Simulation summary

[r2SCAN+rVV10] clean (110) facet of Mo, full inhibitor layer of pinacolborane (bound by HBpin → BC6H12O2* + ½ H2), lateral cell area 1.54 nm², 2.6 molecules per square nanometre (remark: this form may be reached only by further steps): work function = 2.55 eV
[DFT-r2SCAN] Ru (ruthenium) (P6₃/mmc), free-standing wire, 0.47 nm across and running along [10-10],, 6 atoms per period (remark: this method missed its lab check on elements' work functions; magnetic here, unlike the bulk, perhaps spuriously): work function = 4.14 eV